tetragonal BiLaCaBaO6 in P42/nnm, no. 134 | r2SCAN shifted to the HSE06 gap | refractive index at long wavelengths 2.02 | electronic permittivity 4.06 | refractive index at 589 nm 2.07 | birefringence at long wavelengths 0.035 | birefringence at 589 nm 0.038 | Abbe number 27